First-principles data

diamond cubic Si [Fd-3m], Pt on Si's site next to interstitial H, in its lowest form at each charge | HSE06 (remark: the spin is unsure) | lowest principal elastic dipole moment at charge -1 and E_F = E_v (positive sign: defect expands the lattice) -8.0 eV | intermediate principal component of the defect elastic dipole in charge state -1, Fermi energy at the valence-band maximum, positive for a defect that expands the host 0.8 eV | largest principal elastic dipole component, q = -1, Fermi level referenced to and set at the VBM (positive sign for lattice dilation) 8.2 eV
cubic indium phosphide [F4̄3m], Ca_In-V_In pair, at the global minimum of its migration energy profile | PBEsol (remark: the pair may not be bound; a rival form or path lies close; the same calculation in r2SCAN missed its lab check) | lowest principal elastic dipole moment at charge -4 and E_F = E_v (positive sign: defect expands the lattice) -8.4 eV | intermediate principal component of the defect elastic dipole in charge state -4, Fermi energy at the valence-band maximum, positive for a defect that expands the host -6.5 eV | largest principal elastic dipole component, q = -4, Fermi level referenced to and set at the VBM (positive sign for lattice dilation) -5.9 eV
beta-gallium oxide [C2/m], Ca_Ga-Li_Ga pair, ground-state configuration in each charge state | HSE06 (remark: the supercell may bias an open shell's anisotropy; not checked against measurements) | P_min (q = 0), lowest principal value of the elastic dipole tensor P_ij (P > 0 for expansion) 8.3 eV | intermediate principal elastic dipole component, charge 0 (sign convention: positive = expansive) 18.1 eV | largest eigenvalue of the defect force-dipole tensor at charge 0 (positive when the defect expands the lattice) 21.0 eV
cubic calcium fluoride, La_Ca-O_F pair, ground-state configuration in each charge state | r2SCAN (remark: the supercell may bias an open shell's anisotropy; not checked against measurements) | lowest principal elastic dipole moment at charge +1 and E_F = E_v (positive sign: defect expands the lattice) 3.9 eV | intermediate principal component of the defect elastic dipole in charge state +1, Fermi energy at the valence-band maximum, positive for a defect that expands the host 8.2 eV | largest principal elastic dipole component, q = +1, Fermi level referenced to and set at the VBM (positive sign for lattice dilation) 8.6 eV
sapphire (alumina), C_O-F_O pair, ground-state configuration in each charge state | r2SCAN (remark: the pair may not be bound; the supercell may bias an open shell's anisotropy; not checked against measurements) | lowest principal elastic dipole moment at charge +2 and E_F = E_v (positive sign: defect expands the lattice) 5.2 eV | intermediate principal component of the defect elastic dipole in charge state +2, Fermi energy at the valence-band maximum, positive for a defect that expands the host 9.0 eV | largest principal elastic dipole component, q = +2, Fermi level referenced to and set at the VBM (positive sign for lattice dilation) 24.5 eV
wurtzite beryllium oxide [P6₃mc], C_O-V_O pair, at the global minimum of its migration energy profile | HSE06 (remark: a rival form or path lies close; not checked against measurements) | lowest principal elastic dipole moment at charge -2 and E_F = E_v (positive sign: defect expands the lattice) 1.8 eV | intermediate principal component of the defect elastic dipole in charge state -2, Fermi energy at the valence-band maximum, positive for a defect that expands the host 14.1 eV | largest principal elastic dipole component, q = -2, Fermi level referenced to and set at the VBM (positive sign for lattice dilation) 16.8 eV
ordered Hf₀.₅Zr₀.₅O₂ [Pc], Si_Hf-Ta_Hf pair, atomically ordered alloy, global-minimum geometry for each charge state q | DD-r²SCAN (remark: not checked against measurements) | lowest principal elastic dipole moment at charge -1 and E_F = E_v (positive sign: defect expands the lattice) -5.8 eV | intermediate principal component of the defect elastic dipole in charge state -1, Fermi energy at the valence-band maximum, positive for a defect that expands the host 7.4 eV | largest principal elastic dipole component, q = -1, Fermi level referenced to and set at the VBM (positive sign for lattice dilation) 8.4 eV
rutile germanium dioxide, Sb_Ge-V_Ge pair, ground-state configuration in each charge state | HSEsol (remark: the supercell may bias an open shell's anisotropy; not checked against measurements) | lowest principal elastic dipole moment at charge -2 and E_F = E_v (positive sign: defect expands the lattice) 10.6 eV | intermediate principal component of the defect elastic dipole in charge state -2, Fermi energy at the valence-band maximum, positive for a defect that expands the host 20.2 eV | largest principal elastic dipole component, q = -2, Fermi level referenced to and set at the VBM (positive sign for lattice dilation) 21.7 eV
monoclinic HfO2 [P21/c], In on Hf's site next to interstitial Li, in its lowest form at each charge | HSE06 (remark: the supercell may bias an open shell's anisotropy; not checked against measurements) | lowest principal elastic dipole moment at charge +1 and E_F = E_v (positive sign: defect expands the lattice) 3.5 eV | intermediate principal component of the defect elastic dipole in charge state +1, Fermi energy at the valence-band maximum, positive for a defect that expands the host 7.9 eV | largest principal elastic dipole component, q = +1, Fermi level referenced to and set at the VBM (positive sign for lattice dilation) 11.3 eV
4H-silicon carbide, Al_Si-V_C pair, ground-state configuration in each charge state | DD-r²SCAN (remark: not checked against measurements) | P_min (q = 0), lowest principal value of the elastic dipole tensor P_ij (P > 0 for expansion) -3.4 eV | intermediate principal elastic dipole component, charge 0 (sign convention: positive = expansive) -1.4 eV | largest eigenvalue of the defect force-dipole tensor at charge 0 (positive when the defect expands the lattice) 11.7 eV
zirconium silicate (ZrSiO₄) [I4₁/amd], N_O-N_O pair, ground-state configuration in each charge state | r2SCAN (remark: the pair may not be bound; not checked against measurements) | lowest principal elastic dipole moment at charge -2 and E_F = E_v (positive sign: defect expands the lattice) 8.8 eV | intermediate principal component of the defect elastic dipole in charge state -2, Fermi energy at the valence-band maximum, positive for a defect that expands the host 9.5 eV | largest principal elastic dipole component, q = -2, Fermi level referenced to and set at the VBM (positive sign for lattice dilation) 15.6 eV
rocksalt tantalum carbide, In_Ta-V_Ta pair, at the global minimum of its migration energy profile | RPBE (remark: a rival form or path lies close; not checked against measurements) | minimum principal component of the elastic dipole tensor (positive = expansive) 2.1 eV | second-largest principal component of the elastic dipole tensor (positive if the defect expands the lattice) 4.6 eV | largest principal value of the elastic dipole tensor (positive for lattice expansion) 4.6 eV
zinc-blende GaAs [F-43m], Si on As's site next to a vacancy of Ga, in its lowest form at each charge | r2SCAN | lowest principal elastic dipole moment at charge -2 and E_F = E_v (positive sign: defect expands the lattice) -14.1 eV | intermediate principal component of the defect elastic dipole in charge state -2, Fermi energy at the valence-band maximum, positive for a defect that expands the host -2.7 eV | largest principal elastic dipole component, q = -2, Fermi level referenced to and set at the VBM (positive sign for lattice dilation) -2.7 eV
cubic BAs [F-43m], C on As's site next to a vacancy of B, in its lowest form at each charge | HSE06 (remark: not checked against measurements) | P_min (q = 0), lowest principal value of the elastic dipole tensor P_ij (P > 0 for expansion) -15.5 eV | intermediate principal elastic dipole component, charge 0 (sign convention: positive = expansive) -15.5 eV | largest eigenvalue of the defect force-dipole tensor at charge 0 (positive when the defect expands the lattice) -2.9 eV
cubic scandium oxide, point defect Coᵢ, at the global minimum of its migration energy profile | PBEsol (remark: the supercell may bias an open shell's anisotropy; not checked against measurements) | lowest principal elastic dipole moment at charge +1 and E_F = E_v (positive sign: defect expands the lattice) 5.8 eV | intermediate principal component of the defect elastic dipole in charge state +1, Fermi energy at the valence-band maximum, positive for a defect that expands the host 5.8 eV | largest principal elastic dipole component, q = +1, Fermi level referenced to and set at the VBM (positive sign for lattice dilation) 7.9 eV
hafnon (hafnium silicate), La_Hf-N_O pair, ground-state configuration in each charge state | r2SCAN (remark: the pair may not be bound; the supercell may bias an open shell's anisotropy; not checked against measurements) | lowest principal elastic dipole moment at charge -1 and E_F = E_v (positive sign: defect expands the lattice) 27.7 eV | intermediate principal component of the defect elastic dipole in charge state -1, Fermi energy at the valence-band maximum, positive for a defect that expands the host 29.4 eV | largest principal elastic dipole component, q = -1, Fermi level referenced to and set at the VBM (positive sign for lattice dilation) 31.7 eV
B1 magnesium oxide, Ti_Mg-Hᵢ pair, ground-state configuration in each charge state | r2SCAN (remark: the supercell may bias an open shell's anisotropy; not checked against measurements) | lowest principal elastic dipole moment at charge -1 and E_F = E_v (positive sign: defect expands the lattice) 11.7 eV | intermediate principal component of the defect elastic dipole in charge state -1, Fermi energy at the valence-band maximum, positive for a defect that expands the host 13.8 eV | largest principal elastic dipole component, q = -1, Fermi level referenced to and set at the VBM (positive sign for lattice dilation) 13.8 eV
wurtzite aluminum nitride [P6₃mc], Ca_Al-Zn_Al pair, ground-state configuration in each charge state | r2SCAN (remark: not checked against measurements) | P_min (q = 0), lowest principal value of the elastic dipole tensor P_ij (P > 0 for expansion) 14.8 eV | intermediate principal elastic dipole component, charge 0 (sign convention: positive = expansive) 22.6 eV | largest eigenvalue of the defect force-dipole tensor at charge 0 (positive when the defect expands the lattice) 22.9 eV
theta-tantalum nitride [P6̄m2], Mo_Ta-V_Ta pair, at the global minimum of its migration energy profile | r2SCAN (remark: a rival form or path lies close; not checked against measurements) | minimum principal component of the elastic dipole tensor (positive = expansive) -24.0 eV | second-largest principal component of the elastic dipole tensor (positive if the defect expands the lattice) -7.2 eV | largest principal value of the elastic dipole tensor (positive for lattice expansion) -6.4 eV
hexagonal gallium nitride, Cd_Ga-Mn_Ga pair, ground-state configuration in each charge state | r2SCAN (remark: not checked against measurements) | lowest principal elastic dipole moment at charge +1 and E_F = E_v (positive sign: defect expands the lattice) 6.7 eV | intermediate principal component of the defect elastic dipole in charge state +1, Fermi energy at the valence-band maximum, positive for a defect that expands the host 9.5 eV | largest principal elastic dipole component, q = +1, Fermi level referenced to and set at the VBM (positive sign for lattice dilation) 9.5 eV
rhombohedral lanthanum aluminate [R3̄c], point defect Mn_Al, ground-state configuration in each charge state | r2SCAN (remark: rough, as the host's stress is far from linear; the supercell may bias an open shell's anisotropy; not checked against measurements) | P_min (q = 0), lowest principal value of the elastic dipole tensor P_ij (P > 0 for expansion) 4.9 eV | intermediate principal elastic dipole component, charge 0 (sign convention: positive = expansive) 7.4 eV | largest eigenvalue of the defect force-dipole tensor at charge 0 (positive when the defect expands the lattice) 10.6 eV
diamond (carbon), Mg_C-O_C pair, ground-state configuration in each charge state | DD-r²SCAN | lowest principal elastic dipole moment at charge -2 and E_F = E_v (positive sign: defect expands the lattice) 18.1 eV | intermediate principal component of the defect elastic dipole in charge state -2, Fermi energy at the valence-band maximum, positive for a defect that expands the host 29.5 eV | largest principal elastic dipole component, q = -2, Fermi level referenced to and set at the VBM (positive sign for lattice dilation) 61.7 eV
baddeleyite (zirconia), Ca_Zr-Si_Zr pair, ground-state configuration in each charge state | r2SCAN (remark: not checked against measurements) | lowest principal elastic dipole moment at charge -2 and E_F = E_v (positive sign: defect expands the lattice) -6.4 eV | intermediate principal component of the defect elastic dipole in charge state -2, Fermi energy at the valence-band maximum, positive for a defect that expands the host 11.0 eV | largest principal elastic dipole component, q = -2, Fermi level referenced to and set at the VBM (positive sign for lattice dilation) 19.4 eV
diamond-cubic germanium, B_Ge-Liᵢ pair, ground-state configuration in each charge state | r2SCAN | P_min (q = 0), lowest principal value of the elastic dipole tensor P_ij (P > 0 for expansion) -7.4 eV | intermediate principal elastic dipole component, charge 0 (sign convention: positive = expansive) -5.9 eV | largest eigenvalue of the defect force-dipole tensor at charge 0 (positive when the defect expands the lattice) -5.9 eV